Calculated properties

a single titanium atom substituted into the copper lattice 4.1 Å beneath the (111) face was studied in r2SCAN+rVV10 on rescaled rev-vdW-DF2 geometries (remark: the same calculation in rev-vdW-DF2 missed its lab check on pure metals), where its substitution energy of Ti for Cu relative to bulk Ti and bulk Cu equals 0.26 eV.
Ni in place of one Rh atom 1.8 Å below the Rh(100) surface was studied in r2SCAN+rVV10 on rescaled rev-vdW-DF2 geometries (remark: the same calculation in rev-vdW-DF2 missed its lab check on pure metals), where its substitutional defect formation energy E_f (μ_Ni from ferromagnetic bulk Ni, μ_Rh from bulk Rh) equals 0.23 eV and its segregation energy E_seg with respect to the same type of site at a depth of 3.7 Å (negative if this site is favoured) equals -0.09 eV.
Within RPBE on rescaled rev-vdW-DF2 geometries, one Ru-for-Si substitution 4.1 Å deep in NbSi2(10-12) with Si termination (remark: the same calculation in rev-vdW-DF2 missed its lab check on pure metals) is found to have a substitution energy of Ru for Si relative to bulk Ru and bulk Si of 1.78 eV.
Within BEEF-vdW on rescaled rev-vdW-DF2 geometries, Ru in place of one Si atom 2.7 Å below the Si-terminated hexagonal MoSi2(10-11) surface (remark: the same calculation in rev-vdW-DF2 missed its lab check on pure metals) is found to have a substitution energy of Ru for Si relative to bulk Ru and bulk Si of 1.46 eV and a segregation energy E_seg with respect to the same type of site at a depth of 4.5 Å (negative if this site is favoured) of -0.65 eV.
Within r2SCAN+rVV10 on rescaled rev-vdW-DF2 geometries, Si-terminated NiSi2(111) with one Ni atom 0.7 Å below the surface replaced by Ti (remark: the same calculation in rev-vdW-DF2 missed its lab check on pure metals) is found to have a substitution energy ΔE_sub (Ti source: solid Ti, Ni sink: bulk ferromagnetic Ni) of 1.24 eV.
the CoAl(110) slab with one Ge atom substituted at the Al site 2.1 Å below its Al/Co-terminated surface was studied in BEEF-vdW on rescaled rev-vdW-DF2 geometries (remark: the same calculation in rev-vdW-DF2 missed its lab check on pure metals), where its substitution energy of Ge for Al relative to bulk Ge and bulk Al equals 0.70 eV and its segregation energy E_seg with respect to the same type of site at a depth of 4.1 Å (negative if this site is favoured) equals -0.22 eV.
Within BEEF-vdW on rescaled rev-vdW-DF2 geometries, the CoSi(100) slab with one Zn atom substituted at the Co site 0.1 Å below its Co/Si-terminated surface (remark: the same calculation in rev-vdW-DF2 missed its lab check on pure metals; the clean slab may be magnetic) is found to have a substitution energy ΔE_sub (Zn source: solid Zn, Co sink: bulk ferromagnetic Co) of 0.51 eV.
substitutional C at the Ti site 4.7 Å below the Si-terminated C54-TiSi2(111) surface (lattice parameters a < b < c, C moves off the lattice site on relaxation) was studied in r2SCAN+rVV10 on rescaled rev-vdW-DF2 geometries (remark: the same calculation in rev-vdW-DF2 missed its lab check on pure metals; the clean surface is partly reconstructed; metastable, as a structure with a displaced host atom lies lower), where its formation energy of substitutional C at the Ti site with respect to CH4(g) − 2 H2(g) and Ti(s) equals 6.61 eV.
one S atom filling a single Al vacancy in the top atomic layer of the Al-terminated (100) facet of RuAl was studied in rev-vdW-DF2 (remark: this method missed its lab check on pure metals), where its substitutional formation energy E_f (μ_S from gaseous H2S minus H2, μ_Al from bulk solid Al) equals -0.11 eV and its segregation energy E_seg with respect to the same type of site at a depth of 5.8 Å (negative if this site is favoured) equals -1.39 eV.
Within RPBE on rescaled rev-vdW-DF2 geometries, Cu_Ir in IrAl(110) (Al/Ir-terminated, site depth 2.3 Å) (remark: the same calculation in rev-vdW-DF2 missed its lab check on pure metals) is found to have a substitution energy of Cu for Ir relative to bulk Cu and bulk Ir of 1.08 eV and a segregation energy E_seg with respect to the same type of site at a depth of 4.4 Å (negative if this site is favoured) of -0.39 eV.
Within r2SCAN+rVV10 on rescaled rev-vdW-DF2 geometries, a single niobium atom substituted into the molybdenum lattice 2.1 Å beneath the (110) face (remark: the same calculation in rev-vdW-DF2 missed its lab check on pure metals) is found to have a substitution energy of Nb for Mo relative to bulk Nb and bulk Mo of -0.41 eV and a segregation energy E_seg with respect to the same type of site at a depth of 4.4 Å (negative if this site is favoured) of 0.02 eV.
Sc in place of one Si atom 6.1 Å below the Si-terminated CoSi2(111) surface was studied in BEEF-vdW on rescaled rev-vdW-DF2 geometries (remark: the same calculation in rev-vdW-DF2 missed its lab check on pure metals; the thin clean slab is slightly more stable with its upper planes slid), where its substitution energy of Sc for Si relative to bulk Sc and bulk Si equals 0.35 eV.
one molybdenum atom substituting for silicon in the uppermost plane of the silicon-terminated (112) face of tetragonal WSi2 was studied in RPBE on rescaled rev-vdW-DF2 geometries (remark: the same calculation in rev-vdW-DF2 missed its lab check on pure metals), where its substitution energy of Mo for Si relative to bulk Mo and bulk Si equals 1.78 eV and its segregation energy E_seg with respect to the same type of site at a depth of 4.4 Å (negative if this site is favoured) equals -0.22 eV.
one Ti-for-Al substitution 1.1 Å deep in Al3Ti(110) with Al termination was studied in rev-vdW-DF2 (remark: this method missed its lab check on pure metals), where its substitution energy of Ti for Al relative to bulk Ti and bulk Al equals 0.31 eV and its segregation energy E_seg with respect to the same type of site at a depth of 4.0 Å (negative if this site is favoured) equals 0.02 eV.
Within RPBE on rescaled rev-vdW-DF2 geometries, Al replacing one Si atom at a depth of 3.5 Å in Ni-terminated δ-Ni2Si(100) (crystal axes b, a, c in order of increasing length) (remark: the same calculation in rev-vdW-DF2 missed its lab check on pure metals; the clean slab may be magnetic) is found to have a substitution energy of Al for Si relative to bulk Al and bulk Si of 0.12 eV.
Br in place of one Ru atom in the top plane of the Ru(10-10) surface (Br relaxes off the site) was studied in BEEF-vdW on rescaled rev-vdW-DF2 geometries (remark: the same calculation in rev-vdW-DF2 missed its lab check on pure metals; metastable, as the impurity lies lower away from the site), where its substitutional formation energy E_f (μ_Br from gaseous HBr minus 1/2 H2, μ_Ru from bulk solid Ru) equals -0.75 eV and its segregation energy E_seg with respect to the same type of site at a depth of 4.6 Å (negative if this site is favoured) equals -5.19 eV.
Within rev-vdW-DF2, one Ga atom filling a single Si vacancy in the top atomic layer of the Si-terminated (110) facet of Mo3Si (remark: this method missed its lab check on pure metals) is found to have an energy change on replacing one silicon atom with gallium drawn from gaseous GaH3 less 3/2 H2, the removed atom going to solid silicon of -1.13 eV and a segregation energy E_seg with respect to the same type of site at a depth of 3.2 Å (negative if this site is favoured) of -0.17 eV.
the NiSi(010) slab with one N atom substituted at the Ni site 1.6 Å below its Ni/Si-terminated surface (N relaxes to an off-site position, axes chosen so that b < a < c) was studied in r2SCAN+rVV10 on rescaled rev-vdW-DF2 geometries (remark: the same calculation in rev-vdW-DF2 missed its lab check on pure metals), where its N_Ni defect formation energy with chemical potentials from gas-phase NH3 minus 3/2 H2 for N and the ferromagnetic elemental solid for Ni equals 1.10 eV and its segregation energy E_seg with respect to the same type of site at a depth of 5.0 Å (negative if this site is favoured) equals -1.84 eV.
Within BEEF-vdW on rescaled rev-vdW-DF2 geometries, one Mo-for-Si substitution 1.9 Å deep in PtSi(011) with Si termination (crystal axes b, a, c in order of increasing length) (remark: the same calculation in rev-vdW-DF2 missed its lab check on pure metals) is found to have a substitution energy of Mo for Si relative to bulk Mo and bulk Si of 2.42 eV and a segregation energy E_seg with respect to the same type of site at a depth of 5.1 Å (negative if this site is favoured) of -0.64 eV.
In in place of one W atom 2.2 Å below the W(110) surface was studied in BEEF-vdW on rescaled rev-vdW-DF2 geometries (remark: the same calculation in rev-vdW-DF2 missed its lab check on pure metals), where its energy change on replacing one tungsten atom with indium drawn from gaseous InH3 less 3/2 H2, the removed atom going to solid tungsten equals 0.19 eV and its segregation energy E_seg with respect to the same type of site at a depth of 4.4 Å (negative if this site is favoured) equals 0.15 eV.
a single oxygen atom substituted into the aluminum lattice 4.7 Å beneath the (111) face (O does not stay on-site when relaxed) was studied in rev-vdW-DF2 (remark: this method missed its lab check on pure metals), where its substitutional formation energy E_f (μ_O from gaseous H2O minus H2, μ_Al from bulk solid Al) equals -0.76 eV.
a single phosphorus atom substituted into the titanium lattice 4.5 Å beneath the (0001) face was studied in BEEF-vdW on rescaled rev-vdW-DF2 geometries (remark: the same calculation in rev-vdW-DF2 missed its lab check on pure metals; magnetic, but relaxed without spin), where its energy change on replacing one titanium atom with phosphorus drawn from gaseous PH3 less 3/2 H2, the removed atom going to solid titanium equals -2.05 eV.
Si-terminated IrSi(011) with one Ir atom 3.5 Å below the surface replaced by Mg (crystal axes b, a, c in order of increasing length) was studied in BEEF-vdW on rescaled rev-vdW-DF2 geometries (remark: the same calculation in rev-vdW-DF2 missed its lab check on pure metals), where its substitution energy of Mg for Ir relative to bulk Mg and bulk Ir equals 0.75 eV.
Within BEEF-vdW on rescaled rev-vdW-DF2 geometries, substitutional Al on the Rh site 0.8 Å below the Si-terminated (011) surface of MnP-type RhSi (crystal axes b, a, c in order of increasing length) (remark: the same calculation in rev-vdW-DF2 missed its lab check on pure metals) is found to have a substitution energy of Al for Rh relative to bulk Al and bulk Rh of 1.19 eV and a segregation energy E_seg with respect to the same type of site at a depth of 3.3 Å (negative if this site is favoured) of -0.29 eV.